Computed values

At the MEAM (force field) level, the (11-20) surface of NiPd (R-3m) (8.1 Å film) shows a surface energy of 1.64 J m-2.
According to DFT (PBEsol), the (110) surface plane of copper aluminium ditelluride (CuAlTe2) (I-42d, #122) (4.2 Å thick film) has a surface energy of 0.36 J m-2.